{"compound": "As2STe3Y6", "space_group": "C2/m", "method": "r2SCAN+rVV10", "main component Vzz of the EFG tensor at As [×10²¹ V/m²]": 0.78, "η of the EFG at As": 0.99, "magnitude of CQ(As) [MHz]": 5.84, "highest NQR transition frequency for As [MHz]": 3.36, "main component Vzz of the EFG tensor at S [×10²¹ V/m²]": 0.74, "η of the EFG at S": 0.75}
{"compound": "MnSi3V12", "space_group": "Pmmm", "method": "DFT (r2SCAN)", "main component Vzz of the EFG tensor at Mn [×10²¹ V/m²]": -0.33, "η of the EFG at Mn": 0.43, "magnitude of CQ(Mn) [MHz]": 2.65, "highest NQR transition frequency for Mn [MHz]": 0.768}
{"compound": "Ba8Bi5As", "space_group": "I-4", "method": "r2SCAN+rVV10", "main component Vzz of the EFG tensor at As [×10²¹ V/m²]": 3.43, "η of the EFG at As": 0.00, "magnitude of CQ(As) [MHz]": 25.8, "highest NQR transition frequency for As [MHz]": 12.9}
{"compound": "TlAgIn2Cl8", "space_group": "R-3", "method": "r2SCAN+rVV10", "main component Vzz of the EFG tensor at Tl [×10²¹ V/m²]": -3.11, "η of the EFG at Tl": 0.00, "main component Vzz of the EFG tensor at Ag [×10²¹ V/m²]": -0.59, "η of the EFG at Ag": 0.00, "main component Vzz of the EFG tensor at In [×10²¹ V/m²]": 0.69, "η of the EFG at In": 0.00}
{"compound": "Cu3Ga2Sr", "space_group": "Cmcm", "method": "DFT (r2SCAN)", "main component Vzz of the EFG tensor at Sr [×10²¹ V/m²]": 3.04, "η of the EFG at Sr": 0.66, "magnitude of CQ(Sr) [MHz]": 22.4, "highest NQR transition frequency for Sr [MHz]": 3.60, "main component Vzz of the EFG tensor at Ga [×10²¹ V/m²]": -3.56, "η of the EFG at Ga": 0.62}
{"compound": "Co9Ge4B2", "space_group": "I-42m", "method": "DFT (r2SCAN)", "main component Vzz of the EFG tensor at Ge [×10²¹ V/m²]": 11.9, "η of the EFG at Ge": 0.13, "magnitude of CQ(Ge) [MHz]": 56.2, "highest NQR transition frequency for Ge [MHz]": 9.36, "main component Vzz of the EFG tensor at B [×10²¹ V/m²]": 0.76, "η of the EFG at B": 0.48}
{"compound": "Co4CuNi8", "space_group": "C2/m", "method": "DFT (r2SCAN)", "main component Vzz of the EFG tensor at Cu [×10²¹ V/m²]": -0.82, "η of the EFG at Cu": 0.37, "magnitude of CQ(Cu) [MHz]": 4.35, "highest NQR transition frequency for Cu [MHz]": 2.23}
{"compound": "BiCs3O4", "space_group": "P-1", "method": "DFT (r2SCAN)", "main component Vzz of the EFG tensor at Bi [×10²¹ V/m²]": -16.3, "η of the EFG at Bi": 0.73, "magnitude of CQ(Bi) [MHz]": 167, "highest NQR transition frequency for Bi [MHz]": 26.5}